V3Pd2 in I4/mmm by DFT-LDA (remark: doubtful: it includes the strain energy of another functional's geometry) -> E_f -0.21 eV/atom
CaBiO2Cl in Cmcm, #63, on the lattice of PbBiO2Cl by HSE06+BSE -> exciton binding energy (lowest direct state) 0.831 eV, refractive index at 589 nm including excitonic effects 2.164